First-principles data

formula & space group & system & functional & remark & result & experimental value \\
\hline
AlCuPtY$_{3}$Mg$_{3}$ & P-6, #174 & - & DFT-PBEsol & - & reflectance at 589 nm 61.73 %; optical constant n at 589 nm 2.241; k at 589 nm 3.594; optical constant n at 193 nm 0.907; k at 193 nm 1.948 & - \\
SrNa$_{2}$O$_{2}$ & P-3m1, #164 & - & DFT-PBEsol & - & lattice constant a 3.749 Å; lattice constant c 6.184 Å; calculated density 3.654 g/cm³; average nearest-neighbor distance 2.382 Å & - \\
CaInBr3 & Pnma & - & r²SCAN+rVV10 & doubtful: it includes the strain energy of another functional's geometry & formation enthalpy -1.9 eV per atom & - \\
ordered Tl$_{2}$Cd$_{0.5}$Hg$_{0.5}$SiSe$_{4}$ & P-42m, #111 & - & DFT-PBEsol & - & directionally averaged hole effective mass (harmonic mean) 0.588 m0; modulus of rigidity (Hill average) 11.68 GPa; modulus of elasticity (Hill average) 31.11 GPa; elastic stiffness coefficient c$_{11}$ 44.76 GPa; elastic stiffness coefficient c$_{12}$ 21.69 GPa & - \\
In$_{2}$Ta$_{3}$Hf$_{3}$ & I4mm, #107 & - & SOGGA & - & formation enthalpy -0.1 eV per atom & - \\
CoMn$_{3}$V$_{2}$Si$_{2}$ & R3m, #160 & - & r²SCAN+rVV10 & - & V/N 11 A^3/atom & - \\
Ge$_{6}$H$_{14}$O$_{5}$ & C2, #5 & at 3 GPa & r²SCAN+D3(BJ) & doubtful & directionally averaged hole effective mass (harmonic mean) 1.594 m0 & - \\
InAg$_{2}$Gd & Pm-3m, #221 & - & DFT-HSE06 & - & D(E) averaged from about 0.4 eV below to about 0.4 eV above E$_{F}$ 0.438 states/eV per atom; spin polarisation in the vicinity of the Fermi level 33.49 %; maximum atom-resolved spin moment 7.599 μ_B & - \\
Co$_{5}$Zr & P6/mmm, #191 & - & DFT-PBEsol & - & calculated density 8.611 g/cm³; average nearest-neighbor distance 2.416 Å; lattice constant a 4.688 Å; lattice constant c 3.909 Å; shortest interatomic distance involving Co 2.344 Å & - \\
NbLaBa$_{2}$O$_{6}$ & Fm-3m, #225 & - & TM & - & calculated band-gap energy 3.1 eV & - \\
Al$_{2}$Mo$_{5}$C$_{2}$N & R-3m, #166 & - & DFT-r2SCAN & - & calculated density 7.495 g/cm³; average nearest-neighbor distance 2.248 Å; lattice constant a 2.995 Å; lattice constant c 48.93 Å; mean first-shell distance ⟨R⟩ for the Mo site 2.134 Å & - \\
La$_{2}$MgC$_{2}$ & I4/mmm, #139 & - & DFT-r2SCAN & - & D(E) averaged from about 0.2 eV below to about 0.2 eV above E$_{F}$ 0.623 states/eV per atom & - \\
GaAlPt$_{2}$Rh & Cmmm, #65 & under biaxial strain of +1.2% in the (100) plane & MACE-MPA-0 (machine-learned potential) & - & strain-induced change in total energy 2.575 meV per atom; mean biaxial stress (tension positive) 2.361 GPa & - \\
Ir$_{6}$VSc & P4/mmm, #123 & - & PET-OMat-S (machine-learned potential) & without LO-TO splitting & top zone-centre optical mode 274 cm-1 & - \\
ordered W$_{0.5}$Mo$_{0.5}$SSe & P3m1, #156 & - & r²SCAN+D3(BJ) & - & calculated density 7.263 g/cm³; average nearest-neighbor distance 2.447 Å; lattice constant a 3.233 Å; lattice constant c 12.67 Å; average distance from the Mo site to its 6 nearest neighbors 2.464 Å & - \\
Co$_{6}$Mn$_{5}$Si & Immm, #71 & under biaxial strain of +4.5% in the (001) plane & MACE-MPA-0 (machine-learned potential) & - & strain-induced change in total energy 47.59 meV per atom; mean biaxial stress (tension positive) 13.17 GPa & - \\
PdCaPO$_{6}$ & P312, #149 & - & HISS & doubtful: the average over energy may be far from the value at the Fermi level itself, and can even change the other way & D(E) averaged from about 0.2 eV below to about 0.2 eV above E$_{F}$ 0.459 states/eV per atom & - \\
MgNi$_{7}$ & Fm-3m, #225 & - & MS-B86bl & - & net magnetization 0.5 μ_B/atom & - \\
IrBaO$_{2}$ & Cmcm, #63 & under biaxial strain of -1% in the (010) plane & r²SCAN+SOC & - & V/N 17 A^3/atom & - \\
CClAs & I4mm, #107 & at 1.5 GPa & r²SCAN+D3(BJ) & - & CBM effective mass 0.85 m0 & - \\
La3CeCu2O8 & Amm2 & at 4 GPa & DFT-HSE06 & - & net magnetization 0.0 μ_B/atom & - \\
Xe & P6$_{3}$/mmc, #194 & at 6 GPa & TM & - & calculated band-gap energy 6.6 eV & Xe (solid) at ambient pressure: band gap = 9.28 eV (Wannier exciton series limit, exciton absorption spectra) \\
Cd2SeTe & P3m1 & - & rSCAN & - & calculated lowest direct bandgap 0.610 eV & - \\
GaPtHfLi & F-43m, #216 & - & HSE12s & - & calculated lowest direct bandgap 2.476 eV; directionally averaged hole effective mass (harmonic mean) 0.522 m0; median optical transition energy 3.827 eV & - \\